{"formula": "Ru(0001)/β-Si3N4(0001) CSL heterointerface containing N", "case": "lowest-energy site, one solute atom per 1.58 nm², 25:3 surface unit cell match, twist angle 30°, Si3N4 strain 2.6% and 2.6%", "xc": "r²SCAN", "remark": "an idealized interface, with no sites tried inside the Si3N4", "shortest N-Si distance from the solute [Å]": 1.71, "shortest N-Ru distance from the solute [Å]": 1.91, "Bader charge of the N solute [e]": -1.47, "Hirshfeld magnetic moment of the N solute [μB]": 0.00, "Voronoi volume of the N solute [Å³]": 10.1}
{"formula": "the reaction Al(CH3CH(CH2)CH3)2(Me-amd)* → Al(CH3CH(CH2)CH3)(Me-amd)* + CH3CH(CH2)CH3* on Al-terminated θ-CuAl2(001)", "case": "Me-amd: N,N'-dimethylacetamidinate", "xc": "optB88-vdW//rev-vdW-DF2", "remark": "this method puts whole depositions too far uphill", "reaction energy (each species adsorbed separately) [eV]": -0.09}
{"formula": "GaF3(01-12) with a single GaF3 unit added", "case": "reaction Ga* + F* + Hhfac(g) → Ga(hfac)* + HF(g) at the added Ga atom (originally bonded to 6 F), periodic surface cell, 2.01 nm² in area", "xc": "r²SCAN+rVV10", "remark": "not checked against measurements", "reaction energy of the ligand's uptake [eV]": -0.55}
{"formula": "Rh(111) with adsorbed CCHCCHC", "xc": "rev-vdW-DF2", "remark": "this method missed its lab check", "formation energy (against CH4(g) and H2(g)) [eV]": 5.83}
{"formula": "amorphous Al2O3 surface bearing 7.2 OH groups per nm²", "case": "reaction [C2H5S2]* + MoO2Cl2 → Cl* + [C2H5S2]MoO2Cl at a full inhibitor layer of 1,2-ethanedithiol (bound by ethanedithiol + OH* → C2H5S2* + H2O; 2.7 per nm²), 1.11 nm² of surface per supercell", "xc": "rev-vdW-DF2//r²SCAN+rVV10", "remark": "not checked against measurements; in the adsorbed product the ligand only bridges to the surface; one patch of a glass that a learned potential made; the slab has a lower form", "reaction energy (from the separated reactants to the adsorbed products) [eV]": -1.17}
{"formula": "ion-pair production in the gas phase (e + SiH2(NCO) → SiH2⁺ + NCO⁻ + e)", "xc": "r²SCAN-D4//ωB97X-D3(BJ)", "remark": "not checked against measurements", "thermochemical threshold energy at 0 K [eV]": 9.77}
{"formula": "H-terminated Si(001)-(2×1)", "case": "reaction SiCl2(g) + H* → SiHCl2* (insertion in a surface bond) at a surface Si atom, slab model with a 2.36 nm² lateral cell", "xc": "transition-state theory on r²SCAN+rVV10", "remark": "not checked against measurements", "log10 of the rate constant of crossing the barrier in s⁻¹ (from the adsorbed state, 800 °C)": 9.8, "log10 of the rate constant of crossing the barrier in s⁻¹ (from the adsorbed state, 1000 °C)": 10.2}
{"formula": "amorphous oxide of In and Zn in the atomic ratio 1:2", "case": "H atom (neighbours Zn at 1.69 Å (which has 4 O), Zn at 1.80 Å (4 O); nearest O at 2.32 and 2.52 Å) at interstitial H (charge 0; as H on metal; nearest metals Zn at 1.7 Å, Zn at 1.8 Å, Zn at 2.9 Å, In at 3.1 Å and Zn at 3.2 Å)", "xc": "HSE06 on r²SCAN geometries", "remark": "a learned potential made the glass; this form is never the stable one in HSE06", "isotropic ¹H hyperfine coupling [MHz]": 661, "principal ¹H hyperfine value (smallest in size) [MHz]": 660, "principal ¹H hyperfine value (middle in size) [MHz]": 662, "principal ¹H hyperfine value (largest in size) [MHz]": 663}
{"formula": "gaseous Mo(allyl)", "case": "name: (allyl)molybdenum", "xc": "ωB97M-V//ωB97X-D3(BJ)", "change in the cation's energy on relaxing from the neutral's geometry [eV]": -0.60}
{"formula": "the reaction Ti(CH3CH(CH3)O)(NH)* → Ti(CH3CH(CH3)O)* + NH* on N/Ti-terminated TiN(100)", "xc": "harmonic transition-state theory on optB88-vdW//rev-vdW-DF2", "remark": "the same calculation in rev-vdW-DF2 missed its lab check on barriers", "log10 of the forward rate constant in s⁻¹ (200 °C)": -16.2, "log10 of the forward rate constant in s⁻¹ (300 °C)": -11.1, "log10 of the forward rate constant in s⁻¹ (400 °C)": -7.4, "log10 of the backward rate constant in s⁻¹ (300 °C, per site at unit coverages)": 9.7}
{"formula": "pristine Mo(110)", "case": "bis(cyclopentadienyl)dihydridomolybdenum adsorbed on a full inhibitor layer of (dimethylamino)trimethylsilane (bound by SiMe3(NMe2) → SiC5H14N* + ½ H2; 2.0 per nm²), 1.54 nm² of surface per supercell", "xc": "rev-vdW-DF2//r²SCAN+rVV10", "remark": "not checked against measurements; it binds more strongly between the inhibitors", "molecular adsorption energy (negative if bound) [eV]": -0.57}
{"formula": "MoO2⁺ + H dissociation channel of the isolated, rearranged MoO2H⁺ ion", "xc": "ωB97M-V//ωB97X-D3(BJ)", "remark": "not checked against measurements; unsure, as CCSD(T) disagrees", "dissociation energy at 0 K [eV]": 3.86}
{"formula": "a 5-layer stack of WS2 in AbA CaC AbA CaC AcA stacking", "case": "sites lettered from the bottom, anions in capitals", "xc": "optB86b-vdW", "remark": "not checked against measurements", "valence band maximum relative to the vacuum above [eV]": -5.301, "conduction band minimum relative to the vacuum above [eV]": -4.198}
{"formula": "amorphous SiO2 with a methylated surface, used as a model of SiOCH, having 2.8 Si-CH3 and 1.4 OH per square nanometer", "case": "reaction OH* + HCOOH → O2CH* + H2O, A = 1.45 nm², P = 10 Pa", "xc": "transition-state theory on rev-vdW-DF2//r²SCAN+rVV10", "remark": "this method missed its lab check on sticking probabilities; one patch of a glass that a learned potential made; the saddle covers only part of the step; the slab may have a lower form", "log10 of the net rate per site in s⁻¹, ignoring competing reactions (150 °C)": -3.7, "log10 of the net rate per site in s⁻¹, ignoring competing reactions (250 °C)": -3.2, "log10 of the net rate per site in s⁻¹, ignoring competing reactions (350 °C)": -2.8, "log10 of the net rate per site in s⁻¹, ignoring competing reactions (450 °C)": -2.5}
{"formula": "rhombohedral ZnInGaO4 (zinc indium gallium oxide)", "sg": "No. 160", "case": "Ta-for-Zn substitution (Ta_Zn), ordered host, defect charge +3, defect density 1E20/cm³, carrier scattering of phonons omitted, direction-averaged", "xc": "PBEsol (partly with r²SCAN force constants) + T-matrix and Boltzmann transport", "remark": "the same calculation in r2SCAN missed its lab check on dopants that give free carriers; the defect's scattering is probably a little low; the real, disordered material conducts heat much less well; probably a little high, from the phonon mesh", "reduction of the lattice thermal conductivity at 300 K [%]": 32, "added thermal resistivity at 300 K [m K/kW]": 20}
{"formula": "ZB GaAs", "case": "Ge-for-As substitution (Ge_As), ground-state configuration in each charge state", "xc": "HSE06", "isotropic principal value of the elastic dipole (positive if it expands the crystal) (charge -1, Fermi level at the valence band top) [eV]": 0.8}